Simulation summary

Crystal  Symmetry  System  Functional  Result  lab value
Ga3Al2P3N2  R3m, rhombohedral  -  r2SCAN  density 3.885 g/cm³; mean distance to the nearest neighbour 2.118 Å; lattice constant a 3.574 Å; lattice constant c 44.52 Å; mean distance from the N site to its 4 nearest neighbours 2.086 Å  -
Al3BSbAs3  Amm2, orthorhombic  -  r2SCAN  density 4.159 g/cm³; mean distance to the nearest neighbour 2.305 Å; lattice constant a 3.937 Å; lattice constant b 7.895 Å; lattice constant c 11.26 Å; mean distance from Sb to its nearest neighbour 2.367 Å  -
lithium nitrate (LiNO3)  R-3c, rhombohedral  -  HSE06  density 2.354 g/cm³; mean distance to the nearest neighbour 1.425 Å; lattice constant a 4.695 Å; lattice constant c 15.28 Å; mean distance from the Li site to its 6 nearest neighbours 2.165 Å  density = 2.38 g/cm³ (given as specific gravity), a = 4.692, c = 15.22 Å
Ba2Cu3O5  Cmmm, orthorhombic  -  r2SCAN  density 6.062 g/cm³; mean distance to the nearest neighbour 2.076 Å; lattice constant a 3.980 Å; lattice constant b 19.46 Å; lattice constant c 3.858 Å; mean distance from Ba to its 8 nearest neighbours 2.774 Å  -
YTi5Al4  P4/mmm  -  r2SCAN  density 4.145 g/cm³; mean distance to the nearest neighbour 2.828 Å; lattice constant a 2.864 Å; lattice constant c 21.30 Å; mean distance from the Ti site to its first shell of neighbours 2.835 Å  -
NbPtGa  F-43m, cubic  uniaxial strain ∥ [001]: +1%  r2SCAN  density 10.83 g/cm³; mean distance to the nearest neighbour 2.612 Å; shortest distance from Ga to its first shell of neighbours 2.612 Å; longest distance from Ga to its first shell of neighbours 2.612 Å; mean transverse strain -0.369 %  -
Al2Ir  P4/mmm, tetragonal  -  PBEsol  density 8.075 g/cm³; mean distance to the nearest neighbour 2.546 Å; mean distance from Ir to its 10 nearest neighbours 2.595 Å  -
Y2Ga2AlAs5  R3m, rhombohedral  -  HSE06  density 4.417 g/cm³; mean distance to the nearest neighbour 2.530 Å; lattice constant a 4.167 Å; lattice constant c 53.93 Å; mean distance from the As site to its first shell of neighbours 2.594 Å  -